According to Boltzmann equation in PET-MAD, on a structure that the potential relaxed and DFT didn't, AlAs2Na3 in Ibam, no. 72 (temperature: 300) has an average κ_L at 300 K (MLIP, BTE) of 1.19 W/m-K, a largest eigenvalue of the κ_l tensor at 300 K (MLIP + BTE) of 1.42 W/m-K, a phonon thermal conductivity κ_ph in the direction where it is lowest, from the Boltzmann equation with an ML potential at 300 K of 1.05 W/m-K, a max/min LTC anisotropy at 300 K (MLIP-BTE) of 1.35, a Tr(κ_L)/3 of the isotope-pure crystal at 300 K from the phonon Boltzmann equation with an ML interatomic potential of 1.19 W/m-K and a MLIP-BTE average phonon linewidth normalized by frequency at 300 K of 6.61 %.

According to r²SCAN+U, BeO6V2 in C2, no. 5 has a calculated minimum direct band gap of 2.98 eV.

According to r²SCAN+rVV10, AuInSn2Te8Zn2 in C2/m, no. 12 has an incompressibility of 47 GPa.

According to r²SCAN+rVV10, KW2SbO8 in P1 has a calculated bandgap energy of 3.02 eV.

At the HSE06 level, LaNaO6SrZn3 in Pna2_1, no. 33 shows a calculated bandgap energy of 3.71 eV.

At the HSE06 with spin-orbit coupling level, GeSe in Cmc2_1, no. 36 shows a calculated bandgap energy of 1.03 eV. In experiments on GeSe (orthorhombic, Pnma), the band gap is 1.1 eV (indirect).

According to r2SCAN, BaLaO6ScZr in Pc, no. 7 (remark: without LO-TO splitting) has a maximum zone-center phonon frequency (no LO-TO splitting) of 760 cm^-1.

At the MS2 level, Ca3LaSn4 in Pmm2 shows a ΔH_f of -0.68 eV atom⁻¹.

According to r²SCAN+U, Be3FeO4 in P-43m, no. 215 has an incompressibility of 193 GPa.

At the r2SCAN level, BiKO2 in C2/c, no. 15 shows a total magnetic moment per atom of 0.00 μB/atom.

According to HSE06, Al2As3InSeZn in Pm, no. 6 has a mean atomic volume of 24.3 Å³ per atom.

At the HSE06 level, CuGe2O5 in Pmc2_1, no. 26 shows a mean atomic volume of 14.2 Å³ per atom.

According to r²SCAN, from the Fermi surface, MgHf3N4 in P63/mmc has a mean intraband plasma frequency of 1.81 eV.

At the Boltzmann equation in r²SCAN+rVV10 level, Ga2Te5 in I4/m, no. 87 (temperature: 300) shows a r2SCAN BTE lattice thermal conductivity at 300 K, averaged over x, y and z of 3.10 W/m-K, a worst-direction phonon thermal conductivity k_ph at 300 K (Boltzmann transport, r2SCAN) of 2.53 W/m-K, a highest-to-lowest directional ratio of lattice thermal conductivity κ_l at 300 K obtained by solving the BTE with r2SCAN force constants of 1.67, a mean relative phonon linewidth at 300 K (BTE, r2SCAN) of 1.16 % and an off-diagonal share of the lattice thermal conductivity at 300 K from r2SCAN Boltzmann transport of 1.55 %.

According to linear response in r²SCAN, La2PbSe in P4/mmm has an EPC constant λ calculated with r2SCAN of 0.11.

At the r²SCAN+rVV10 level, CsNaSb2Sn2 in Pm, no. 6 shows a mean atomic volume of 40.6 Å³ per atom.